Simulation summary

rhombohedral Li12Ta3BiO16 (lithium tantalum bismuth oxide) (R3m); DFT-HSE06; effective mass of electrons 1.77 m_0
triclinic Mo2OsTe4 (molybdenum osmium telluride) (P-1); DFT-HSE06; effective mass of electrons 0.77 m_0